DFT results

With r2SCAN meta-GGA, we obtain for FeLu₆Sb₂ [#189] an average Bader volume per Lu atom of 19.3 Å³, an average Bader volume per Fe atom of 32.4 Å³ and an average Bader volume per Sb atom of 38.8 Å³. Calculations on Li2S2O6·2H2O [Pnma] with HSE06 hybrid DFT yield a calculated band gap Eg of 7.4 eV.